TaNb₂Cr₂Mo (space group Cmmm)
functional: HSE06
remark: without LO-TO splitting
highest Γ-point phonon frequency: 277 cm^-1

Ti2MnIr2CuGa2 (space group P-4m2)
functional: PBEsol
average volume per atom: 13 Å³ per atom

MgZr₂Rh (space group P4mm), uniaxially strained by +1.5% along [110]
functional: optB88-vdW
average DOS within approximately ±0.2 eV of the Fermi level: 0.514 states/eV per atom
mean Fermi velocity ⟨vF⟩: 3.964 10⁵ m/s
energy difference ΔE with respect to the unstrained lattice: 1.520 meV atom⁻¹
uniaxial normal stress (compression negative): 1.786 GPa

Ti₅MoCN₅ (space group P3m1)
functional: PBEsol
average DOS within approximately ±0.4 eV of the Fermi level: 0.419 states/eV per atom
isotropic shear modulus μ (Hill approximation): 183.9 GPa
VRH Young's modulus: 459.2 GPa
elastic stiffness c11: 531.9 GPa
elastic stiffness c12: 166.5 GPa
elastic stiffness c13: 209.4 GPa

NbPdGa (space group P6₃/mmc)
functional: SevenNet-0 (machine-learned potential)
average volume per atom: 16 Å³ per atom

BaPtZn2Si (space group I4mm)
functional: r2SCAN
formation energy: -0.5 eV per atom

SnGe₃O₄ (space group P1), +0.75% biaxial strain parallel to (001)
functional: HSE06
calculated min. direct gap: 2.657 eV

Ga₃AlBSb₅ (space group Imm2)
functional: r2SCAN
Debye temperature from elastic constants: 295.4 K